Computed values

La2Au3InGe4 [#115] by r2SCAN => N(EF) including spin-orbit coupling 0.29 per eV per atom
TiAuZn [#187] by r2SCAN => N(EF) including spin-orbit coupling 0.57 per eV per atom